First-principles data

BiIn3S2Te4 (R3m); SG4 (remark: doubtful: it includes the strain energy of another functional's geometry); heat of formation: -0.24 eV per atom
Ca3AlO (Pm-3m), +1% uniaxial strain along [110], other dimensions held; HSE; near-Fermi-level density of states (DOS, window half-width ≈ 0.2 eV): 0.507 states/eV per atom; strain energy per atom: 0.815 meV per atom; uniaxial stress σ (positive in tension): 1.137 GPa
H5K2Sc (P4/mmm); HSE (remark: doubtful); m_e*: 0.96 m₀
Au2YZn3 (P6/mmm); r²SCAN; density: 10.51 g/cm³; average nearest-neighbor distance: 2.728 angstrom; a-axis lattice constant: 5.290 angstrom; length of lattice vector c: 4.428 angstrom; average Au-site bond length (6 nearest neighbors): 2.690 angstrom
CoFe2Pt5 (I4/mmm); BLYP; near-Fermi-level density of states (DOS, window half-width ≈ 0.2 eV): 0.885 states/eV per atom; spin polarization near the Fermi level: -42.35 %; maximum spin magnetic moment on a single atom: 3.046 μB
AlCaGaS4 (Cmcm); GGA-PBEsol; m_e*: 0.49 m₀
C6HfNb3Si2 (P3m1); HSE; heat of formation: 0.03 eV per atom
CN3Zr4 (Amm2); SevenNet-l3i5 (machine-learned potential); lowest zone-center optical phonon frequency (negative if imaginary): 69.63 cm^-1
damiaoite (In2Pt); DFT-LDA; heat of formation: -0.45 eV per atom
tetragonal Si2Y, -1.5% biaxial strain parallel to (110); PET-OMat-S (machine-learned potential); lowest zone-center optical phonon frequency (negative if imaginary): 96.80 cm^-1
Si2GeS6 (Fdd2); r²SCAN; volume: 26.2 Å³ per atom
Fe4Re (I4/mmm); r²SCAN; volume: 12.2 Å³ per atom
C2Nb4SbSi (P-6m2); r²SCAN; ab-plane electron-phonon resistivity at 300 K: 40.67 micro-ohm cm; c-axis electron-phonon resistivity at 300 K: 39.35 micro-ohm cm; EPC constant λ: 0.664; electron mean free path at 300 K: 3.897 nm
BaNiS3 (P63/mmc); DFT-LDA; heat of formation: -1.18 eV per atom
ZrMoS3Te (P3m1); r2SCAN+D3(BJ) (remark: doubtful: two programs disagree under rVV10); total magnetic moment per atom: 0.13 μ_B/atom
HfSi (Cmcm), in the TiSi lattice; GGA-PBEsol; EPC constant λ: 0.132; electron mean free path at 300 K: 30.26 nm